formula, space group, system, functional, typical Hf–Hf NN distance [Å], typical separation of Hf from its nearest Al neighbour [Å], typical Al–Al NN distance [Å]
tetragonal Al3Hf, I4/mmm, "randomly placed Hf atoms on Al sites, tetragonal D022, Al-site defect fraction 8%, equivalent to 6.2 in every 100 lattice sites", PBEsol, 2.96, 2.79, 2.79